PuB6 (Pm-3m), (110) surface, ending in half a plane of PuB2 over 2 B by DFT (r2SCAN) -> isotropic surface stress f (tensile positive) 1.6 N/m
ordered GeTe0.75Se0.25 (P2/c, No. 13), (010) facet, outermost layer Te, subsurface Se by r2SCAN+rVV10 -> isotropic surface stress f (tensile positive) 0.5 N/m
Ti2Rh (I4/mmm, No. 139), (001) facet, outermost layer half a layer of Rh, subsurface Ti by DFT (r2SCAN) -> isotropic surface stress f (tensile positive) 1.6 N/m
wurtzite-stannite CZGeS, (120) facet, outermost layer CuS, subsurface ZnS and CuS by DFT (r2SCAN) -> isotropic surface stress f (tensile positive) -0.1 N/m
YFeSi2 (P2_1/m, No. 11), (100) facet, outermost layer Y, subsurface Si by DFT (r2SCAN) -> isotropic surface stress f (tensile positive) 0.5 N/m
CuAl2-type iron distannide, (101) facet, outermost layer Sn, subsurface Fe by DFT (r2SCAN) -> isotropic surface stress f (tensile positive) 1.4 N/m
Nb5Mn4P4 (I4/m, No. 87), (100) facet, outermost layer half a layer of Nb, subsurface half a layer of P, half a layer of Nb and Nb by DFT (r2SCAN) -> isotropic surface stress f (tensile positive) 0.8 N/m
Ti3Ge (I-4, No. 82), (100) facet, outermost layer Ti, subsurface Ge and Ti by DFT (r2SCAN) -> isotropic surface stress f (tensile positive) 1.8 N/m
HfRh4Zn3 (P4/mmm), (101) surface, ending in half a plane of Zn over 2 Rh by DFT (r2SCAN) -> isotropic surface stress f (tensile positive) 1.4 N/m
As2Te2S (R-3m), (10-14) surface, ending in As over Te by r2SCAN+rVV10 -> isotropic surface stress f (tensile positive) -0.1 N/m
BaPd2Bi2 (P2_1/m, No. 11), (010) facet, outermost layer BaPd2Bi2, subsurface BaPd2Bi2 by r2SCAN+rVV10 -> isotropic surface stress f (tensile positive) 1.6 N/m
TiCuSi (Pnma, No. 62), (100) facet, outermost layer Ti, subsurface Cu by DFT (r2SCAN) -> isotropic surface stress f (tensile positive) -0.9 N/m
Ba4YPt3O12 (C2/m, No. 12), (010) facet, outermost layer 2 O, subsurface 2 O and Ba4YPt3O4 by DFT (r2SCAN) -> isotropic surface stress f (tensile positive) -0.4 N/m
ordered ScSe0.2S0.8 (Immm, No. 71), (011) facet, outermost layer half a layer of Se, subsurface Sc by DFT (r2SCAN) -> isotropic surface stress f (tensile positive) 1.6 N/m
K3NdV2O8 (P2_1/m, No. 11), (100) facet, outermost layer half a layer of K, subsurface O by DFT (r2SCAN) (remark: 4f levels left out) -> isotropic surface stress f (tensile positive) 0.2 N/m
SrAu2SiSe4 (I222, No. 23), (001) facet, outermost layer 2 Se, subsurface SrAu2Si by r2SCAN+rVV10 -> isotropic surface stress f (tensile positive) 0.6 N/m